We ran DFT (PBE) on TiSnS4 (Cmmm) (remark: doubtful: it includes the strain energy of another functional's geometry) and found that its energy of formation is -0.7 eV/atom.

When GeSi5 (Imm2) is calculated with HSE06@PBE, the computed band gap is 1.1 eV.

We ran MACE-MPA-0 (machine-learned potential) on In₂Al₃SbAs₄ (Cm) and found that its volume is 27 Å³/atom.

When wurtzite AlN (P63mc) is calculated with PBE+D3(BJ), the hole mass (harmonic mean over directions) is 0.619 m_e.